Computed values

We ran rev-vdW-DF2 on a two-dimensional crystal of SnGeSe2 [Pmc21] (3 ML) (remark: doubtful) and found that its electron affinity is 4.47 eV. When cadmium aluminum indium oxide (CdAlInO4) [Imma] is calculated with MACE-MPA-0 (machine-learned potential), the transverse speed of sound in a polycrystal is 3.055 km/s and the elastic Debye temperature is 438.8 K.